DFT results

According to PBE, Ni9Ca5P7 (space group P-6) has a calculated Eg sampled on the k-grid (possibly larger than the full-zone gap, set to 0 when less than 0.1 eV) of 0.00 eV.
According to PBE, PrCoB3C (space group Pbam) (remark: 4f levels left out) has a calculated Eg sampled on the k-grid (possibly larger than the full-zone gap, set to 0 when less than 0.1 eV) of 0.00 eV.
According to r2SCAN, CrInCo2O5 (space group P63/mmc) has a calculated Eg sampled on the k-grid (possibly larger than the full-zone gap, set to 0 when less than 0.1 eV) of 0.36 eV.
At the r2SCAN level, NaCaNiF6 (space group P-31c) shows a calculated Eg sampled on the k-grid (possibly larger than the full-zone gap, set to 0 when less than 0.1 eV) of 1.04 eV.